With DFT (r2SCAN), we obtain for ordered In₀.₆Al₀.₄N (space group I4̄m2) a formation energy of -0.63 eV per atom.

With DFT (r2SCAN), we obtain for BeZnSe₂ (space group Pna2₁) (under an applied pressure of 3 GPa) a longest distance from Be to its first shell of neighbours of 2.222 Å and a change in volume of -3.787 %.

Calculations on Li₅VO₅ (space group C2/m) (with the lattice vectors of Li₅NbO₅) with r2SCAN+D3(BJ)-ATM yield a calculated band gap of 1.68 eV.

With PET-OMat-S (machine-learned potential), we obtain for SrPd₄In (space group F4̄3m) a shear modulus (Hill average) of 29.96 GPa, a Young's modulus (Hill average) of 81.47 GPa, an elastic constant C11 of 130.2 GPa, an elastic constant C12 of 79.77 GPa, an elastic constant C44 of 33.64 GPa and a Poisson's ratio (Hill average) of 0.359.